Fe4Ni (C2/m), (100) surface, 5.7 Å film; DFT-PBE (remark: doubtful: it includes the strain energy of another functional's geometry); surface energy: 3.0 J/m2
HfWN2 (P-6m2); DFT-PBEsol; lattice constant a: 2.918 Å; lattice constant c: 5.850 Å
C1 Hf3 N2 (Immm); SCAN; density of states within about 0.4 eV of the Fermi level: 0.237 states/eV per atom
A-type Y2O3(0001) (P-3m1), slab thickness = 11.6 Å; BLYP; theoretical smallest direct gap: 4.148 eV; vs observed: bulk Y2O3 (Ia-3): band gap = 5.5 eV
Ag1 Al4 Co2 Ni1 (Pmmm); SCAN; density of states within about 0.4 eV of the Fermi level: 0.315 states/eV per atom; spin polarisation near the Fermi level: -8.80 %; largest spin moment on one atom: 1.014 μB
Al1 Cr2 O6 V1 (R3); HSEsol (remark: not the ground state); largest spin moment on one atom: 2.498 μB
Cd1 Mg1 O6 Sn2 (R3), In incorporated on the Sn sublattice (site 2 of 2), 12.5% In doping; RPBE (remark: doubtful); net spin moment of the cell: 1 μB; largest spin moment on one atom: 0.085 μB
Al1 As4 B2 In3 P2 (C2); DFT-PBE; mean distance from In to its 4 nearest neighbours: 2.562 Å; mean distance from Al to its 4 nearest neighbours: 2.411 Å
GeCSn14 (F-43m); DFT-PBEsol; volume: 31 Å³/atom
TaSiC2 (P3m1), (11-20) surface, 4.8 Å film; DFT-PBEsol; mean distance to the nearest neighbour: 1.903 Å; distance between the film's outermost nuclei: 3.559 Å; shortest distance between two atoms: 1.798 Å
Mo1 S6 W2 (Cm), 2D sheet, 1-layer slab; PBE+D3(BJ); energy of formation: -0.9 eV/atom
Ga5P3As2 (R3m), (11-20) surface, 4.0 Å film; r2SCAN+D4; electron affinity: 3.6 eV